Computed values

formula & space group & case & method & result \\
\hline
Si2 W1 & I4/mmm, No. 139 & C11b phase, under uniaxial compressive stress along [110] & r²SCAN & Si–Si bond length (most elongated bond, 0% compressive strain) 2.576 Å; Si–Si bond length (most elongated bond, 0.8% compressive strain) 2.581 Å; Si–Si bond length (most elongated bond, 2% compressive strain) 2.589 Å; Si–Si bond length (most elongated bond, 4% compressive strain) 2.605 Å; Si–Si bond length (most elongated bond, 6% compressive strain) 2.625 Å; Si–Si bond length (most elongated bond, 8% compressive strain) 2.650 Å \\
Si & Fd$\bar{3}$m, No. 227 & ordered alloy with arsenic at a site fraction x = 1/8 on the silicon sublattice, electrically neutral P$\bar{4}$3m cell of Si$_7$As, shear loading along [11$\bar{2}$] on (111), fully relaxed apart from the imposed shear & r²SCAN & separation of the neighboring silicon atoms pulled apart most when sheared to 0% strain 2.338 Å; separation of the neighboring silicon atoms pulled apart most when sheared to 1.4% strain 2.340 Å; separation of the neighboring silicon atoms pulled apart most when sheared to 3.5% strain 2.343 Å; separation of the neighboring silicon atoms pulled apart most when sheared to 7% strain 2.350 Å; separation of the neighboring silicon atoms pulled apart most when sheared to 10.5% strain 2.360 Å; separation of the neighboring silicon atoms pulled apart most when sheared to 14% strain 2.369 Å \\